Computed values

crystal; system; functional; remark; Cu 2p3/2 core-level binding energy relative to EF (calibrated against one experimental peak) [eV]; Cu 2p3/2 BE shift from the substrate signal [eV]
bare Cu(111) slab; "surface Cu atom (bonded to 9 Cu, and to S of the adsorbate; level with the adsorbate-free surface's top heavy atom; one of 2 alike) beside reacted SOCl2 (split into OS (on Cu) and 2 × Cl (on Cu)), coverage 1.14 per nm²"; RPBE ΔSCF on r2SCAN+rVV10 geometries; other products may be lower; 932.86; 0.05